DFT results

* NbTi2C (space group R-3m): r²SCAN mass density 5.79 g/cm3
* Bi4MgS7 (space group Cm): r2SCAN+rVV10 mass density 6.11 g/cm3
* FeBaSi (space group Cmcm): r2SCAN+rVV10 (remark: elastically unstable) mass density 4.35 g/cm3
* BaCa3C4O12 (space group R32): r²SCAN (remark: elastically unstable) mass density 3.06 g/cm3